Simulation summary

[r²SCAN with HSE06 band edges] chalcopyrite silver gallium disulfide [I-42d, #122], Ga_{S} defect (remark: further charges may be stable): transition level above valence band (+3/+1) = 0.27 eV
[r²SCAN with HSE06 band edges] baddeleyite-type niobium(V) oxynitride, F_{O} defect (remark: further charges may be stable): transition level above valence band (+1/0) = 2.75 eV, transition level below conduction band (+1/0) = 0.02 eV
[HSE06 hybrid DFT] indium monophosphide, Mo_{In} defect: transition level above valence band (+1/0) = 0.98 eV, transition level below conduction band (+1/0) = 0.44 eV
[HSE06 hybrid DFT] cubic ruthenium ditelluride, Vac_{Te} defect: transition level above valence band (+2/+1) = 0.32 eV, transition level below conduction band (+2/+1) = 0.42 eV, transition level above valence band (+1/0) = 0.53 eV, transition level below conduction band (+1/0) = 0.20 eV